Computed values

CsSrUBr₆ [P3̄1c] by HSE06 → calculated Eg^dir 3.32 eV
Pt₅Zn₂Ga [Pbam] by r2SCAN → reflectivity at 450 nm 60 %, reflectivity at 550 nm 66 %, reflectivity at 633 nm 70 %, reflectivity at 650 nm 70 %
C₁₂H₁₁F₃N₆ [P1̄] by r2SCAN+rVV10 → C 2p electron count per atom (filled states) 2.6, occupied C 2p band center relative to the valence band maximum -4.90 eV, H 1s electron count per atom (filled states) 0.7, occupied H 1s band center relative to the valence band maximum -5.20 eV, N 2p electron count per atom (filled states) 3.4, occupied N 2p band center relative to the valence band maximum -3.60 eV
Au2SnAs [R-3m] by r2SCAN → avg. Bader charge (Au) -0.48 e, avg. Bader charge (Sn) 0.84 e, avg. Bader charge (As) 0.11 e
Ca2Pd2Zn3 [C2/m] by r2SCAN → ε″ (interband, 0.5 eV) 79, ε″ (interband, 0.75 eV) 55, ε″ (interband, 1 eV) 40, ε″ (interband, 1.25 eV) 24, ε″ (interband, 1.5 eV) 15, ε″ (interband, 2 eV) 7.4
K₄Ge(P₂S₆)₂ [C2/c] by r2SCAN+rVV10 → bulk elastic modulus 16 GPa
DyCo₂Si₂ [I4/mmm] by r2SCAN → bulk elastic modulus 160 GPa
LaY3Co2 [C2/m] by r2SCAN → volume scaling exponent of the magnetic moment 1.71, B 39.9 GPa
zinc fluoborate [C2/c] by r2SCAN+rVV10 → magnitude of the B quadrupole coupling constant 0.824 MHz, highest NQR transition frequency for B 0.414 MHz
CaLa4Sn15 [P4/mmm] by r2SCAN → La 5d electron count per atom (filled states) 2.4, centre of gravity of the occupied La 5d states with respect to the Fermi energy -2.95 eV, La 4f electron count per atom (filled states) 0.2, centre of gravity of the occupied La 4f states with respect to the Fermi energy -1.21 eV, Sn 5s electron count per atom (filled states) 1.5, centre of gravity of the occupied Sn 5s states with respect to the Fermi energy -7.05 eV
CaAgP [P4/nmm] by r2SCAN → effective mass of holes in the a–b plane 0.22 mₑ, hole mass parallel to the c-axis 1.0 mₑ
BaPd₃Au₂ [P6/mmm] by r2SCAN → ε″ (interband, 3 eV) 11, ε″ (interband, 5 eV) 5.3
Cs₂PbCl₄ [I4/mmm] by r2SCAN+rVV10 → splitting of the top two valence bands 1.63 eV
MgIr₄Sn₆ [I4̄2m] by r2SCAN → ε″ (interband, 0.5 eV) 20, ε″ (interband, 0.75 eV) 10, ε″ (interband, 1 eV) 16, ε″ (interband, 1.25 eV) 13, ε″ (interband, 1.5 eV) 10, ε″ (interband, 2 eV) 11
MnAu₃Al [Cmcm] by r2SCAN → volume scaling exponent of the magnetic moment 0.36, B 133 GPa
La₃RuTe [Pnma], 99Ru Mössbauer spectrum by r2SCAN+rVV10 → δ(Ru) relative to metallic Ru 0.29 mm/s, eQV_zz(Ru) 1.17 mm/s, Ru-site Vzz 15.1 ×10²¹ V/m², EFG asymmetry parameter η at the Ru site 0.06